With DFT (r2SCAN), we obtain for ZrMn10Si2 [P2_1] a ΔEf of -0.19 eV per atom.

Calculations on SrZnNiF6 [P-31c] with r2SCAN+U shifted to the HSE06 gap yield a RI at 589 nm (polarization ⊥ c) of 1.49 and a refractive index at 589 nm for light polarized along c of 1.48.

Calculations on NbNi6Ga [P-6m2] with DFT (r2SCAN) yield an Im ε_inter at ħω = 0.5 eV of 58, an Im ε_inter at ħω = 0.75 eV of 67, an Im ε_inter at ħω = 1 eV of 65, an Im ε_inter at ħω = 1.25 eV of 42, an Im ε_inter at ħω = 1.5 eV of 39 and an Im ε_inter at ħω = 2 eV of 34.

Calculations on Y5Co2Bi [I4/mcm] with DFT (r2SCAN) yield an Y–Co nearest-neighbor distance of 2.87 Å and an Y–Bi nearest-neighbor distance of 3.32 Å.

With r2SCAN+U, we obtain for Rb2NaCeBr6 [P2_1/c] an average net Bader charge per Rb atom of 0.87 e, an average net Bader charge per Na atom of 0.88 e, an average net Bader charge per Ce atom of 1.99 e and an average net Bader charge per Br atom of -0.77 e.

Calculations on AgAsF6 [P-31c] with DFT (r2SCAN) yield an As–F nearest-neighbor distance of 1.74 Å and an Ag–F nearest-neighbor distance of 2.47 Å.

With DFT (r2SCAN), we obtain for Ti3PSe3 [I4_132] an optical absorption per unit volume of a small spherical particle in water between 400 and 700 nm of 17 μm²/μm³ and an optical absorption per unit volume of a small spherical particle in water between 700 and 1350 nm of 6.6 μm²/μm³.

With DFT (r2SCAN), we obtain for Ag2Au6Sb [C2/m] a N_4d(EF) of Ag in states/(eV·Ag atom) of 0.059, a N_5d(EF) of Au in states/(eV·Au atom) of 0.091, a N_5s(EF) of Sb in states/(eV·Sb atom) of 0.093 and a N_5p(EF) of Sb in states/(eV·Sb atom) of 0.59.

Calculations on Sr4CuZnW2O12 [P4/m] with r2SCAN+U yield a net spin moment of 0.00 Bohr magnetons per atom.

Calculations on C22H26F4I2N4O2 [P-1] with r2SCAN+rVV10 yield a shear modulus of elasticity of 6.4 GPa, an E of 16.6 GPa, a transverse contraction ratio of 0.30, a crystal density of 2.01 g/cm^3, a hydrostatic bulk modulus of 13.1 GPa and a universal anisotropy of 4.5.

With r2SCAN+rVV10 shifted to the HSE06 gap, we obtain for C14H20N2O4 [C2/c] a principal refractive index at 589 nm (25° from a) of 1.56, a n (λ = 589 nm, E at 15° to c) of 1.78 and an index of refraction for b-polarized light (589 nm) of 1.98.

Calculations on Ba2SrU3N8 [R3m] with r2SCAN shifted to the HSE06 gap yield a RI at 589 nm (polarization ⊥ c) of 2.95 and a refractive index at 589 nm for light polarized along c of 2.48.

With DFT (r2SCAN), we obtain for LaSc4Ga5 [P4/mmm] a Sc–Ga nearest-neighbor distance of 2.88 Å and a La–Ga nearest-neighbor distance of 3.24 Å.

Calculations on Li2VOF4 [Cc] with r2SCAN+U yield an O quadrupolar coupling constant CQ (absolute value) of 0.814 MHz and a highest pure quadrupole resonance frequency of oxygen of 0.216 MHz.

With DFT (r2SCAN), we obtain for Sc2CuZn [P4/mmm] an elastic tensor component C11 of 132 GPa, an elastic tensor component C12 of 69.0 GPa, an elastic tensor component C13 of 67.4 GPa, an elastic tensor component C33 of 127 GPa, an elastic tensor component C44 of 63.8 GPa and an elastic tensor component C66 of 65.0 GPa.

Calculations on K2MgNiF6 [P4/mmm] with r2SCAN+U yield a ΔEf of -3.13 eV per atom.

Calculations on RbSrVBr6 [P-31c] with r2SCAN+U+rVV10 yield a Rb 4p orbital occupancy per atom of 6.0, an occupied Rb 4p band centre relative to the VBM of -9.30 eV, a V 3d orbital occupancy per atom of 3.4, an occupied V 3d band centre relative to the VBM of -1.56 eV, a Br 4p orbital occupancy per atom of 5.6 and an occupied Br 4p band centre relative to the VBM of -1.56 eV.

With r2SCAN+U+rVV10, we obtain for Cu2AuF8 [C2/m] a theoretical insulating-spin bandgap of 2.63 eV.

With DFT (r2SCAN), we obtain for TaNb2Sb [Ama2] a shear modulus of elasticity of 90.0 GPa, an E of 233 GPa, a transverse contraction ratio of 0.29, a crystal density of 11 g/cm^3, a hydrostatic bulk modulus of 187 GPa and a universal anisotropy of 0.32.

Calculations on SrPdCuSb2 [P4/nmm] with DFT (r2SCAN) yield a Pd 4d orbital occupancy per atom of 9.4, a palladium 4d band centre (filled states only, Fermi level at zero) of -3.13 eV, a Cu 3d orbital occupancy per atom of 9.8, a copper 3d band centre (filled states only, Fermi level at zero) of -3.44 eV, a Sb 5s orbital occupancy per atom of 1.7 and an antimony 5s band centre (filled states only, Fermi level at zero) of -9.64 eV.

With DFT (r2SCAN), we obtain for Mg6In2Sn [P42/mnm] a bulk modulus B0 of 45 GPa.

With DFT (r2SCAN), we obtain for ErCuS2 [Pnma] an Er 5d orbital occupancy per atom of 1.9, a Cu 3d orbital occupancy per atom of 9.7, an occupied Cu 3d band centre relative to the VBM of -1.86 eV, a S 3p orbital occupancy per atom of 4.8 and an occupied S 3p band centre relative to the VBM of -3.31 eV.

Calculations on PtCu4Zn5 [P4/mmm] with DFT (r2SCAN) yield a Cu–Zn nearest-neighbor distance of 2.52 Å and a Pt–Zn nearest-neighbor distance of 2.65 Å.

Calculations on Sc2CrRh5B2 [P4/mbm] with DFT (r2SCAN) yield a maximum spin moment within an atomic sphere of 3.09 μB and a stabilization energy of the best altermagnetic state over the best competing magnetic state of -53 meV per magnetic atom.

With DFT (r2SCAN), we obtain for Ca4Ti4GeSi3O20 [P1] a hydrostatic bulk modulus of 124 GPa.

Calculations on Sr2CuAuAs2 [P-6m2] with DFT (r2SCAN) yield an average net Bader charge per Sr atom of 1.45 e, an average net Bader charge per Cu atom of -0.11 e, an average net Bader charge per Au atom of -0.72 e and an average net Bader charge per As atom of -1.03 e.

With DFT (r2SCAN), we obtain for Ag2Te [P2_12_12_1] a principal EFG component Vzz at the Te site of 12.2 ×10²¹ V/m² and an electric field gradient asymmetry η at the tellurium nucleus of 0.27.

With DFT (r2SCAN), we obtain for K2HBO2 [Cmc2_1] an electron DOS effective mass of 4.0 m0, an effective conduction band density of states (300 K) of 2e+20 cm^-3, an energy separation between the two lowest conduction bands of 0.00 eV, an effective mass of holes of 6.2 m0, a m*_DOS,h of 9.2 m0 and a Nv at 300 K of 7e+20 cm^-3.

With r2SCAN+rVV10, we obtain for Na3NdTb2Se6 [C2/m] a splitting of the top two valence bands of 0.00 eV.

Calculations on K6Po2Se [Immm] with r2SCAN+rVV10 yield a K–Se nearest-neighbor distance of 3.34 Å and a K–Po nearest-neighbor distance of 3.55 Å.

With r2SCAN+rVV10, we obtain for LiBe2AlTe4 [I-42m] a ΔEf of -0.60 eV per atom.

Calculations on Y4Ga2S [C2/m] with DFT (r2SCAN) yield a plasma energy of 1.92 eV, a root mean square (RMS) electron velocity on the Fermi surface of 2.74 ×10⁵ m/s, a ρ·λ of 39.3 ×10⁻¹⁶ Ω m², a smallest principal plasma frequency of 1.16 eV, a ħω_p (max) of 2.63 eV and a product of resistivity and electron mean free path along the most favourable axis of 21.9 ×10⁻¹⁶ Ω m².